DFT results

## BaLaBiMnO6 in P21
r2SCAN+U results
largest atom-resolved magnetic moment: 2.67 μB
saturation magnetic polarisation J$_s$: 0.00 T
energy of the lowest non-ferromagnetic order relative to the ferromagnetic state: -8 meV per magnetic atom

## CoNiF$_6$ in R$\bar{3}$
HSE06 hybrid DFT results
largest atom-resolved magnetic moment: 1.75 μB
saturation magnetic polarisation J$_s$: 0.38 T
energy of the lowest non-ferromagnetic order relative to the ferromagnetic state: 16 meV per magnetic atom